Task: estimate the r2SCAN+rVV10 result for an inhibitor layer of (dimethylamino)dimethyl(octyl)silane (bound by SiMe2(nOct)(NMe2) → SiC12H28N* + ½ H2) on bare Cu(111) (1.48 nm² cell) (remark: this method missed its lab check on layers' densities and losses).
Answer: saturation packing density, limited by available sites or by a loss of over 0.6 eV in energy gain relative to the first molecule 1.3 molecules per nm²

Q: What does DD-PBE0 give for N on O's site in amorphous InGaZnO4 of low density (4.75 g/cm³) (at an O site originally bonded to Ga at 1.82 Å, In at 2.15 Å, In at 2.16 Å, Fermi level at the conduction band minimum, against ½N2 and ½O2) (remark: a learned potential made the glass; not checked against measurements, and a related check on crystals missed; a single hole may be bound too weakly; one site in one model)?
A: The charged-state formation energy (q = 0) is 4.56 eV.

Q: What does B2GP-PLYP-D3(BJ)//ωB97X-D3(BJ) give for gaseous GaEtCl (name: chloro(ethyl)gallium) (remark: not checked against measurements)?
A: The IP_vert is 7.81 eV, the AIE is 6.82 eV, the electron affinity at the fixed neutral geometry is 1.29 eV, the adiabatic electron affinity (AEA) is 1.81 eV and the vertical detachment energy (VDE) of the anion is 2.15 eV.

Q: What does a collision-limit estimate on ωB97M-V//PBE0-D3(BJ) give for the gas-phase reaction In(mmp) → In + mmp (mmp: 1-methoxy-2-methyl-2-propoxo) (remark: not checked against measurements; spin-orbit coupling is treated only roughly)?
A: The log10(k∞,max/s⁻¹) at 200 °C is -23.6, the log10(k∞,max/s⁻¹) at 300 °C is -16.5 and the log10(k∞,max/s⁻¹) at 400 °C is -11.6.

Task: estimate the ωB97M-V//ωB97X-D3(BJ) result for gaseous W(N2) (name: (dinitrogen)tungsten) (remark: a ground state's spin is unsure).
Answer: energy change of the cation on relaxation from the neutral geometry -0.05 eV

Task: estimate the r2SCAN+rVV10 result for MgCp2 adsorbed on bare TiN(100) (coverage 0.86 per nm², intact) (remark: this method missed its lab check; the program warned about an electronic state).
Answer: E<sub>slab</sub>+ads − E<sub>slab</sub> − E<sub>ads</sub>,free -0.82 eV

Task: estimate the r2SCAN+rVV10 result for an N atom (in C8H23HfN4; bonded to H, N and Hf; accepting an H bond from O) of the adsorbed product of the step O-Hf(NEtMe)3* + Me2NNH2 → O-Hf(NEtMe)2(NHNMe2)* + HNEtMe (earlier: Hf(NEtMe)4 binds at O-H and loses NEtMe as HNEtMe) on α-cristobalite SiO<sub>2</sub>(101) surface with 4.9 single silanol groups per nm² (coverage 0.61 per nm²) (remark: the product may have lower forms).
Answer: d_N-H 1.02 Å, d_N-N 1.46 Å, d_N-Hf 2.14 Å, H-bond distance as acceptor, measured to the H on the donor O 1.62 Å and height h above the top non-H atom of the adsorbate-free slab 1.1 Å

Task: estimate the DD-r2SCAN result for the Au<sub>Si</sub> defect in beta-Si<sub>3</sub>N<sub>4</sub> in P6<sub>3</sub>/m (net spin 2 μB at charge +1 and 1 μB at charge 0) (remark: the spin is unsure).
Answer: mass-weighted atomic displacement between the relaxed +1 and 0 charge states 0.96 amu^½ Å and largest single-atom relaxation between charge states +1 and 0 0.09 Å

Task: estimate the B3LYP-D4/C-PCM result for the fourth transition state in the aqueous cleavage of the Si-N bond of Si(NH2)2F-NHSiH3 (a cluster model of silicon nitride) by HF with H3PO4 (3 further explicit waters, etchant at 1 mol/L, its parts already together, associative path; at this point: 2 H transfers).
Answer: interatomic distance r(Si-N) for the bond to the departing group 1.778 Å and imaginary frequency magnitude 139 cm-1

Q: What does r2SCAN-D4//ωB97X-D3(BJ) give for the polar dissociation of an isolated CBr<sub>2</sub>I molecule to CBrI⁺ and Br⁻ by electron impact (remark: not checked against measurements)?
A: The reaction threshold energy from thermochemistry at 0 K is 7.45 eV.

Task: estimate the rev-vdW-DF2 result for an ordered monolayer of the thiol C8H18S (R-SH → RS* + ½ H2, R = octyl) on clean Pt(111) single-crystal surface (5 molecules per nm², 1 per cell).
Answer: N<sub>gauche</sub> in the tails 0 per cell, avg. no. of bonds to substrate 2 per molecule and mean bonding distance between sulfur in the molecule and platinum in the surface 2.33 Å

Task: estimate the binary-encounter-Bethe (BEB) theory on Hartree-Fock orbitals with an ωB97M-V threshold result for gaseous ICl2 (name: iodine dichloride) (remark: not checked against measurements; its ionization threshold is unsure).
Answer: total electron ionization (EI) cross-section maximum 10.9 Å² and electron energy at the peak of the ionisation cross section 66 eV

Q: What does r2SCAN give for Cu diffusion via vacancies in orthorhombic NiSi in Pnma (on Si's site, paired with a vacancy of Si, axes b < a < c)?
A: The Bader atomic charge of copper in the transition-state configuration is -0.04 e, the transition-state copper magnetic moment is 0.0 μB, the V<sub>rel</sub> (saddle point) is -1.1 Å^3, the closest Cu-Si contact in the saddle-point configuration is 2.22 Å and the closest Cu-Ni contact in the saddle-point configuration is 2.34 Å.

Task: estimate the r2SCAN result for V<sub>O</sub>-Cl<sub>O</sub> in α-Al<sub>2</sub>O<sub>3</sub> (charge +1, atom: Al with 3 O at 1.79 to 2.10 Å and 1 Cl at 2.19 Å, 1.4 Å from the defect).
Answer: ground-state partial charge on aluminum from Bader analysis 1.18 e and Al Bader charge variation ΔQ with respect to the perfect lattice -1.33 e

Task: estimate the r2SCAN result for H<sub>i</sub>-Ge<sub>Ga</sub> in GaN (net spin 1 μB at charge +1 and 0 μB at charge 0, in a metastable form at charge 0) (remark: one charge is never the lowest (negative U); the pair isn't bound at some charges; this method missed its lab check).
Answer: (+/0) level relative to the valence band maximum 1.92 eV and (+/0) level's depth below the conduction band minimum 0.45 eV

Task: estimate the r2SCAN ΔSCF on r2SCAN+rVV10 geometries result for a Cl atom (in AlCl2; bonded to Al, and to Zr of the surface) of reacted AlCl3 (split into AlCl2 (on O and Zr) and Cl (on Zr)) on clean monoclinic ZrO<sub>2</sub>(-111) surface (coverage 0.75 per nm²) (remark: not checked against measurements; other products may be lower).
Answer: Cl 2p3/2 core-electron binding energy shift (ΔCEBE) relative to Cl bound to Al in an isolated AlCl<sub>3</sub> molecule -2.13 eV, Cl 2p3/2 initial-state shift vs. Al-bound Cl in AlCl<sub>3</sub>(g) -0.59 eV and final-state relaxation contribution to the Cl 2p3/2 chemical shift from chlorine bonded to aluminum in the free AlCl<sub>3</sub> molecule -1.54 eV

Q: What does HSE06 give for a molecule of N<sub>2</sub> occupying an interstice in an amorphous oxide of In and Zn in the atomic ratio 1:5 (at a site beside a void where it rests at charge 0 as an N2 molecule, with N bonded to Zn at 2.33 Å, Zn at 2.47 Å, and N bonded to Zn at 2.40 Å, Zn at 2.45 Å, Fermi level at the conduction band minimum, against N2 gas) (remark: a learned potential made the glass; not checked against measurements; without dispersion; one site in one model)?
A: The charged-state formation energy (q = 0) is 2.59 eV.

Task: estimate the PBEsol ΔSCF on r2SCAN+rVV10 geometries result for an Al atom (bonded to 3 C, and to 2 Ni and Al of the surface) of intact adsorbed AlEt3 on pristine NiAl(110) (coverage 1.08 per nm²) (remark: its lab check passed, but had no case like this).
Answer: ΔE<sub>B</sub>(Al 2p3/2) relative to the substrate line -0.14 eV

Task: estimate the r2SCAN result for an O atom (neighbours In at 2.12 Å (which has 6 O), In at 2.17 Å (5 O), In at 2.26 Å (6 O), In at 2.27 Å (5 O); 2.76 Å from the defect) at an O vacancy (charge +2; the missing O was bonded to 2 In and 1 Ga; nearest metals In at 2.4 Å, In at 2.5 Å, Ga at 3.0 Å, In at 3.2 Å and Ga at 3.4 Å) in In-Ga-O in the amorphous phase (In:Ga at. ratio 3:1) (remark: such values missed their lab check; a learned potential made the glass).
Answer: oxygen-17 quadrupolar coupling C_Q 2.48 MHz and asymmetry parameter of the nuclear quadrupole interaction 0.65

Q: What does r2SCAN+rVV10 give for SiH3(NMe2) adsorbed on bare CoSi2(111), ending in a Si-Co-Si trilayer (coverage 0.91 per nm², reacted: split into SiC2H8N (on Co and Si) and H (on Co and Si), 1 Si-H bond opened) (remark: not checked against measurements; other products may be lower)?
A: The energy of reactive adsorption from the gas phase, negative for exothermic adsorption is -2.77 eV.

Q: What does r2SCAN on r2SCAN+rVV10 geometries give for a surface O atom (bonded to 2 Sn, and to Mo of the adsorbate; level with the adsorbate-free surface's top heavy atom) beside the adsorbed product of the step MoO2Cl2 → MoO2Cl* + Cl* on clean (110) face of SnO<sub>2</sub> in the rutile structure (coverage 0.78 per nm²) (remark: the product may have lower forms)?
A: The initial-state Bader charge of O (no core hole) is -1.22 e and the O Bader charge (core-hole state, incl. hole charge) is -0.78 e.

Q: What does B3LYP-D4/C-PCM give for the intermediate in the aqueous cleavage of the Ga-O bond of Ga(OH)2(H2O)-OZn(OH)(H2O)2 (a cluster model of an oxide of In, Ga, Zn or Sn, such as IGZO or ITO) by H3PO4 (3 further explicit waters, etchant at 1 mol/L, a path on which the metal first binds the new group; at this point: with the bond whole and a new group other than water on the metal)?
A: The interatomic distance r(Ga-O) for the bond to the departing group is 1.881 Å.

Task: estimate the optB88-vdW//r2SCAN+rVV10 result for the reaction [C6H13S]* + Ru(tmm)(CO)3 → [C6H13S]Ru(tmm)(CO)2* + CO (Ru(tmm)(CO)3 = tricarbonyl(trimethylenemethane)ruthenium) at a full inhibitor layer of hexanethiol (bound by HexSH → C6H13S* + ½ H2; 5.7 per nm²), less one molecule per cell, on clean (0001) facet of Ru (1.57 nm² cell) (remark: not checked against measurements; from a constrained structure, not a true saddle).
Answer: apparent activation energy relative to the separated reactants 2.07 eV and barrier height measured from the adsorbed state 2.85 eV

Q: What does CCSD(T)//ωB97X-D3(BJ) give for dissociative electron capture by Ni(O<sub>2</sub>CH) to form Ni + O<sub>2</sub>CH⁻ in the gas phase (remark: not checked against measurements)?
A: The reaction threshold energy from thermochemistry at 0 K is 0.83 eV.

Q: What does RPBE on r2SCAN geometries give for Ru substituted at the W position in non-crystalline Ni<sub>55</sub>W<sub>45</sub> (mean over sites) (remark: not checked against measurements; a learned potential made the glass; only 1 site gave a value)?
A: The substitutional defect formation energy (bulk Ru and bulk W reservoirs) is 0.08 eV.

Q: What does r2SCAN + a wind-force scattering model give for the jump of one solute Re atom into a neighboring Rh vacancy in Rh in Fm-3m (2.69 Å jump with fractional vector 0, 0.5, 0.5) (remark: this method missed its lab check; not relaxed in its magnetic state; its sign is often wrong in transition metals)?
A: The wind effective valence times resistivity, K, with the current parallel to the atomic jump (negative sign for a wind force along the electron flow) is 130 micro-ohm cm.

Q: What does r2SCAN+SOC give for orthorhombic ScRhGe in Pnma (r2SCAN structure, axes b < a < c)?
A: The resistivity–mean free path product for transport along a, constant-λ approximation is 35.5 ×10⁻¹⁶ Ω m², the b-axis ρ₀λ figure of merit in the constant-mean-free-path approximation is 20.7 ×10⁻¹⁶ Ω m², the c-axis ρ₀λ figure of merit in the constant-mean-free-path approximation is 29.4 ×10⁻¹⁶ Ω m² and the resistivity times electron mean free path (same λ for all states, from the directional mean of the conductivity) is 27.2 ×10⁻¹⁶ Ω m².

Task: estimate the rev-vdW-DF2 result for HCOOH adsorbed on the Mo (111) facet.
Answer: ΔZPE_ads -0.03 eV, q<sub>Bader</sub>(ads) -0.97 e, change in work function due to adsorption of one adsorbate per 1.2 nm² -0.05 eV and highest-frequency harmonic mode of the adsorbate 3551 cm-1

Q: What does ωB97X-D3(BJ) give for gaseous Pt(CO)2(OH2) (name: aquadicarbonylplatinum)?
A: The distance from central Pt to ligand C is 1.891 Å, the distance from central Pt to ligand O is 2.603 Å, the θ(C–Pt–C) is 140 deg and the θ_C-Pt-O is 110 deg.

Q: What does r2SCAN+rVV10//rev-vdW-DF2 give for surface-bound SiH<sub>3</sub>SiH<sub>2</sub> on silicon-terminated NiSi<sub>2</sub>(111) (remark: the same calculation in rev-vdW-DF2 missed its lab check)?
A: The E<sub>form</sub> using SiH<sub>4</sub> gas and H<sub>2</sub> gas as references is -0.79 eV.

Task: estimate the DD-r2SCAN result for the Fe<sub>In</sub> defect in InP (net spin 5 μB at charge 0 and 4 μB at charge -1) (remark: this level is far from its measurements; such barriers missed their lab check, and real ones can be far lower).
Answer: classical electron trapping barrier from configuration-coordinate potential energy curves, defect charge 0 before capture 0.70 eV, non-radiative electron-capture barrier by Marcus theory, starting from charge state 0 0.69 eV, classical hole capture barrier at charge -1 from the configuration coordinate diagram 1.25 eV and Marcus hole-capture barrier, q = -1 1.15 eV

Task: estimate the r2SCAN+rVV10 result for a surface O atom (bonded to H and Hf, and to Zr of the adsorbate; donating an H bond to O; level with the adsorbate-free surface's top heavy atom) beside intact adsorbed Zr(NMe2)4 on amorphous HfO<sub>2</sub> surface at a coverage of 6.7 OH per nm² (coverage 0.84 per nm²) (remark: one small patch, and a learned potential made the glass; at best metastable, as a reacted form is lower; a bond of the surface opens).
Answer: d_O-H 1.00 Å, d_O-Hf 2.08 Å, r(O_surf–Zr_ads) 2.16 Å and length of the hydrogen bond donated to oxygen, measured between H and the acceptor 1.59 Å